First-principles data

DFT (LDA) run on wurtzite-type Al0.75Sc0.25N with calcium substituted on 4.17% and silicon on 4.17% of the cation sites, σ = 0, monodomain, single SQS configuration, Al32Sc12Si2Ca2N48 (remark: not checked against measurements) finished: piezoelectric constant e33 = 2.41 C/m², piezoelectric constant e31 = -0.75 C/m², piezoelectric constant e15 = -0.33 C/m², piezoelectric constant e31,f of a clamped film = -2.15 C/m²
RPBE//rev-vdW-DF2 run on SiCl4 adsorbed on Si-terminated NiSi2(111) (remark: the same calculation in rev-vdW-DF2 missed its lab check) finished: adsorption energy (negative if bound) = 0.23 eV, formation energy (against HCl(g), SiH4(g) and H2(g)) = -2.52 eV
rev-vdW-DF2 run on (CH3)3CN adlayer on the Al-terminated Al3Ta(110) surface, simulation cell of 1.4 nm² in the surface plane (remark: not checked against measurements) finished: mean formation energy per adsorbate (0.7 per nm², against CH4(g), NH3(g) and H2(g)) = 1.54 eV, mean formation energy per adsorbate (1.4 per nm², against CH4(g), NH3(g) and H2(g)) = 1.50 eV, mean formation energy per adsorbate (2.2 per nm², against CH4(g), NH3(g) and H2(g)) = 1.67 eV, mean formation energy per adsorbate (2.9 per nm², against CH4(g), NH3(g) and H2(g)) = 1.76 eV, mean formation energy per adsorbate (3.6 per nm², against CH4(g), NH3(g) and H2(g)) = 2.02 eV, mean formation energy per adsorbate (4.3 per nm², against CH4(g), NH3(g) and H2(g)) = 2.28 eV
r2SCAN on HSE06 geometries run on alpha-Al2O3 [R-3c], Mg on Al's site next to interstitial H, charge +1, spin 1/2, about C1 symmetry, nucleus: O with 4 Al at 1.87 to 2.03 Å, 2.46 Å from the atom with the most spin (remark: this charge is never the stable one) finished: quadrupole coupling eQVzz/h of ¹⁷O = -0.97 MHz, net spin on the atom (in its Voronoi cell) = 0.149 electrons
ωB97M-V//ωB97X-D3(BJ) run on ScO(OH)⁺ → O⁺ + Sc(OH) in the gas phase (remark: not checked against measurements; spin-contaminated) finished: dissociation energy at 0 K = 11.60 eV
LAK on r2SCAN geometries run on In2O3 in the amorphous phase, O atom (bonded to 3 In at 2.05 to 2.14 Å), pristine, quenched model 3 (remark: such values missed their lab check; a learned potential made the glass) finished: quadrupole coupling C_Q of ¹⁷O = 3.05 MHz
CCSD(T)//ωB97X-D3(BJ) run on dissociative electron capture by NH2OH in the gas phase giving NH2 + OH⁻, parent molecule: hydroxylamine (remark: not checked against measurements) finished: thermochemical threshold energy at 0 K = 0.84 eV
transition-state theory on optB88-vdW//r2SCAN+rVV10 run on amorphous WO3 with 4.1 OH per nm² (a model of tungsten's native oxide), reaction O-H* + Hf(NEtMe)4 → O-Hf(NEtMe)3* + HNEtMe (Hf(NEtMe)4 = tetrakis(ethylmethylamido)hafnium), 1.46 nm² cell, gas at 10 Pa (remark: r2SCAN+rVV10 missed its lab check on sticking probabilities; an upper limit; no saddle was found; one patch of a glass that a learned potential made) finished: log10 of the net rate per site in s⁻¹, ignoring competing reactions (150 °C) = 4.1, log10 of the net rate per site in s⁻¹, ignoring competing reactions (250 °C) = 4.1, log10 of the net rate per site in s⁻¹, ignoring competing reactions (350 °C) = 4.0, log10 of the net rate per site in s⁻¹, ignoring competing reactions (450 °C) = 4.0
PBE0-D3(BJ) run on gaseous PdCl2 (remark: spin-orbit coupling is treated only roughly) finished: energy of the broken-symmetry singlet relative to the triplet = 13.6 kJ/mol
r2SCAN+rVV10//rev-vdW-DF2 run on the reaction H2O* → OH* + H* on Mo(110) precovered with 2.7 CH2CHCH2 per nm², 1.12 nm² cell (remark: not checked against measurements) finished: reaction energy (each species adsorbed separately) = -1.55 eV
harmonic transition-state theory on rev-vdW-DF2 run on reaction Ru(acac)2(CO)2* → Ru(acac)(CO)2* + acac* on Ru(0001) precovered with 1.9 acac per nm², 1.59 nm² cell, acac: acetylacetonate (remark: this method missed its lab check on clean surfaces' barriers; a lower path may have been missed; any barrier to entering the layer is left out; DFT didn't follow the whole path; may be too fast, as any rise to the separated fragments isn't counted) finished: log10 of the reaction probability per collision from the gas (300 °C, if the layer doesn't block it) = 0.0
r2SCAN+rVV10 run on wurtzite-type AlN with magnesium substituted on 16.7% and zirconium on 16.7% of the cation sites, (0001) layer biaxially strained by +1%, one Al32Mg8Zr8N48 quasirandom cell, no configurational averaging finished: mean Bader charge of Al = 2.49 e, mean Bader charge of Mg = 1.70 e, mean Bader charge of Zr = 2.29 e, mean Bader charge of N = -2.33 e
scalar-relativistic MP2 run on an isolated pair of neutral He and Pt atoms, lowest electronic state found, head-on collision, by centre-of-mass energy (remark: not checked against measurements) finished: distance of closest approach (at 300 eV) = 0.4744 Å, distance of closest approach (at 1000 eV) = 0.3025 Å, distance of closest approach (at 3000 eV) = 0.1853 Å
a collision-limit estimate on r2SCAN-D4//PBE0-D3(BJ) run on gas-phase reaction Ir(iPr-amd)(C2H4)2 → Ir(C2H4)2 + iPr-amd, iPr-amd: N,N'-diisopropylacetamidinato (remark: not checked against measurements) finished: log10 of an upper bound on the high-pressure rate constant in s⁻¹ (200 °C) = -13.8, log10 of an upper bound on the high-pressure rate constant in s⁻¹ (300 °C) = -7.7, log10 of an upper bound on the high-pressure rate constant in s⁻¹ (400 °C) = -3.4
optB88-vdW//r2SCAN+rVV10 run on bare Cu(111), inhibitor layer of butylphosphonic acid (bound by BuPO3H2 → PC4H10O3* + ½ H2), 1.48 nm² cell (remark: r2SCAN+rVV10 missed its lab check on layers' densities and losses) finished: reaction energy per added molecule (from 4 to 4.7 per nm²) = -1.91 eV, reaction energy per added molecule (from 4.7 to 5.4 per nm²) = -0.60 eV, reaction energy per added molecule (from 5.4 to 6.1 per nm²) = 0.79 eV
DFT-HSE06 run on hexagonal GaN, nearest-neighbor Ge_Ga–H_i pair, net magnetization 0 μB (q = +2), 1 μB (q = +1), metastable geometry for q = +2 (remark: one charge is never the lowest (negative U); the pair isn't bound at some charges; such values missed their lab check) finished: relaxation energy (charge +2, from the geometry of charge +1) = 1.33 eV, Huang Rhys factor (charge +2, from the geometry of charge +1) = 45, effective phonon energy (charge +2, along the +2/+1 configuration coordinate) = 27 meV, effective phonon energy (charge +1, along the +2/+1 configuration coordinate) = 29 meV, emission width at 0 K (hole capture at charge +1) = 0.40 eV
ωB97M-V//ωB97X-D3(BJ) run on gas-phase dissociation Si(OH)3(OEt)⁺ → Si(OH)3⁺ + OEt (remark: not checked against measurements; a structure keeps a stray imaginary mode) finished: dissociation energy at 0 K = 2.21 eV
DFT (LDA) run on cation–anion co-doped tetragonal ZrO2 (P42/nmc) with Sc on 6.25% of cation sites and F on 3.12% of anion sites, σ = 0, single SQS configuration, Zr30Sc2O62F2 (remark: not checked against measurements) finished: shortest edge of the pseudocubic cell = 5.032 Å, middle edge of the pseudocubic cell = 5.032 Å, longest edge of the pseudocubic cell = 5.110 Å
PBEsol ΔSCF on r2SCAN+rVV10 geometries run on amorphous HfO2 surface with OH at an areal density of 6.7 nm⁻², O atom (bonded to C and Si, and to Hf of the surface) of intact adsorbed SiMe3(OMe), areal coverage of 0.84 per square nanometer (remark: not checked against measurements; one small patch, and a learned potential made the glass) finished: core-level O 1s binding-energy shift (relative to O bonded to C and Si in gaseous SiMe3(OMe)) = -0.33 eV
DFT-r2SCAN run on one hydrogen atom introduced into the amorphous W2N structure, mean across simulation boxes, uncorrected for zero-point motion (remark: not checked against measurements; the glass itself settled at a site, which makes this unsure; a learned potential made the glass) finished: solution energy at the most stable site (per atom, from H2 gas) = -0.31 eV
ωB97M-V//ωB97X-D3(BJ) run on gaseous AlMe2(dmae), name: (2-dimethylaminoethoxo)dimethylaluminium (remark: not checked against measurements) finished: vertical ionization energy = 8.65 eV, adiabatic ionization energy = 8.02 eV
r2SCAN+rVV10 run on Si0.5Ge0.5(100)(2×1)-H with all dimer atoms singly H-terminated, reaction Si-H* + AlMe2(OiPr) → Si-AlMe(OiPr)* + CH4 (ligand exchange on a hydrogen-ended surface), 1.22 nm² slab cell (remark: one random arrangement of the alloy) finished: length of the new Al-Si bond in the product = 2.45 Å
DFT-r2SCAN run on amorphous InGaZnO4 quenched at 3 K/ps, O atom (of a hydroxyl; neighbours Ga at 1.97 Å (which has 5 O), In at 2.14 Å (5 O); H at 0.987 Å; 0.99 Å from the defect) at an O vacancy holding two H (charge +2; as one H on metal and a hydroxyl; the missing O was bonded to 3 In and 1 Zn; nearest metals In at 2.1 Å, In at 2.1 Å, In at 2.6 Å, Zn at 2.7 Å and Ga at 3.2 Å) (remark: not checked against measurements; a learned potential made the glass; without the cell's charged background, about 0.2 eV higher per unit of positive charge; with the core hole its sign may differ) finished: initial-state O 1s binding-energy shift (relative to its element's mean in the defect-free film) = 0.62 eV, initial-state O 1s binding-energy shift (relative to the same atom without the defect) = 0.96 eV
r2SCAN+rVV10 run on β-Si3N4(0001) with 6.0 NH2 and 6.0 NH per nm², band of the Si-N stretch of NH2 bonded to Si (mixed with the motion of the slab's own bonds; 3 modes per cell) at the reacting site before the step N-H* + MoCl5 → N-MoCl4* + HCl, 1.5 nm² cell (remark: such values missed their lab check in r2SCAN+rVV10) finished: harmonic wavenumber of the band's lowest mode = 825 cm-1, harmonic wavenumber of the band's highest mode = 846 cm-1, harmonic wavenumber (as seen by a field normal to the surface) = 845 cm-1, harmonic wavenumber (as seen by a field parallel to the surface) = 830 cm-1
RPBE on r2SCAN geometries run on Pt [Fm-3m, cubic], Pt vacancy at the intrinsic stacking fault on (111) (remark: not checked against measurements) finished: segregation energy (on the site nearest the fault plane, negative if bound) = 0.075 eV, segregation energy (on the lowest site near the fault, negative if bound) = -0.035 eV
DFT-r2SCAN run on α-quartz SiO2, nearest-neighbor S_O–F_i pair, net charge -1 e (remark: such values missed their lab check) finished: initial-state O 1s binding-energy shift from the perfect crystal (one atom 1.6 Å from the defect's centre) = -1.43 eV, initial-state O 1s binding-energy shift from the perfect crystal (one atom 1.7 Å from the defect's centre) = -1.51 eV, initial-state O 1s binding-energy shift from the perfect crystal (one atom 1.8 Å from the defect's centre) = -1.32 eV, initial-state O 1s binding-energy shift from the perfect crystal (one atom 3.5 Å from the defect's centre) = -0.91 eV, initial-state O 1s binding-energy shift from the perfect crystal (one atom 3.6 Å from the defect's centre) = -0.90 eV, initial-state O 1s binding-energy shift from the perfect crystal (one atom 4.1 Å from the defect's centre) = -0.88 eV
ωB97M-V//ωB97X-D3(BJ) run on gaseous W(OMe)3, name: trimethoxotungsten finished: W 5d share of the extra electron's orbital in the relaxed anion = 46 %, W 6s share of the extra electron's orbital in the relaxed anion = 42 %, share of the extra electron's orbital in the relaxed anion that lies outside the free atoms' occupied shells = 6 %, root-mean-square radius of the extra electron's orbital in the relaxed anion = 2.2 Å
transition-state theory with Eckart tunneling on ωB97M-V//ωB97X-D3(BJ) run on homogeneous gas reaction SnCl4 + CH3 → SnCl3 + CH3Cl (abstraction route) finished: log10 of the rate constant in cm³ molecule⁻¹ s⁻¹ (100 °C, high-pressure limit) = -19.6, log10 of the rate constant in cm³ molecule⁻¹ s⁻¹ (200 °C, high-pressure limit) = -18.0, log10 of the rate constant in cm³ molecule⁻¹ s⁻¹ (300 °C, high-pressure limit) = -17.0, log10 of the rate constant in cm³ molecule⁻¹ s⁻¹ (400 °C, high-pressure limit) = -16.3
rev-vdW-DF2//r2SCAN+rVV10 run on Si(111) capped by a monolayer of H, one on each topmost Si, etch step (*Si)SiF3 + HF(g) → *SiH + SiF4(g) (HF breaking the last Si-Si back bond), lateral cell area of 1.15 nm² (remark: r2SCAN+rVV10 missed its lab check on barriers) finished: activation barrier (from the adsorbed state) = 1.46 eV, transition-state energy (relative to the separated reactants) = 1.26 eV, reverse barrier (from the adsorbed products) = 2.45 eV
r2SCAN ΔSCF on r2SCAN+rVV10 geometries run on bare RuAl(110), surface Ru atom (bonded to 6 Al and 4 Ru, and to O and C of the adsorbate; 0.1 Å above the adsorbate-free surface's top heavy atom; one of 2 alike) beside intact adsorbed CoCp(CO)2, coverage 1.00 per nm² (remark: its lab check passed, but had no case like this; its calibration, in a metal, may not carry over) finished: core-level Ru 3d5/2 binding energy (from the Fermi level, calibrated to one measured line) = 278.88 eV
LAK on r2SCAN geometries run on amorphous In-Ga-Zn oxide (In:Ga:Zn = 2:2:1), O atom (bonded to 1 In, 1 Ga and 1 Zn at 1.83 to 2.13 Å) (the higher in coupling of 2 such), defect-free, quenched sample 1 (remark: such values missed their lab check; a learned potential made the glass) finished: quadrupole coupling C_Q of ¹⁷O = 4.99 MHz
ωB97M-V/C-PCM//B3LYP-D4 run on the aqueous cleavage of the Si-O bond of Si(CH2SiH3)(OH)2-OSiH3 (a cluster model of a low-k film or a silane's monolayer) by OH⁻, 3 further explicit waters, etchant at 1 mol/L, associative path (remark: this method missed its lab check) finished: Gibbs energy of the reactant complex relative to the separated reactants (25 °C) = -17.7 kJ/mol, Gibbs energy of the first transition state relative to the separated reactants (Si-O forms, 25 °C) = 39.3 kJ/mol, Gibbs energy of the intermediate relative to the separated reactants (adduct, 25 °C) = 16.8 kJ/mol, Gibbs energy of the second transition state relative to the separated reactants (Si-O breaks, 25 °C) = 32.5 kJ/mol, Gibbs energy of the product complex relative to the separated reactants (25 °C) = -18.2 kJ/mol